Formula	Space group	System	Method	Result
Zr<sub>2</sub>HfCa<sub>3</sub>N<sub>6</sub>(100)	C2/m, no. 12	film 21.1 angstroms in thickness	PBEsol	specific surface energy 1.1 J/m²
MgCd3SSe3	Cm	(010) surface, 6.4 Å film	PBEsol	CBM depth below vacuum 3.9 eV
LaScTiRuO6	R3	-	r²SCAN	calculated electronic band gap 1.4 eV
AlLaGe<sub>2</sub>	P-3m1, no. 164	-	PBEsol	average DOS within approximately ±0.4 eV of the Fermi level 0.363 states/eV per atom; VRH shear modulus G 28.27 GPa; isotropic Young's modulus in the Voigt–Reuss–Hill (VRH) scheme 75.12 GPa; elastic stiffness c11 103.7 GPa; elastic stiffness c12 66.81 GPa; elastic stiffness c13 49.77 GPa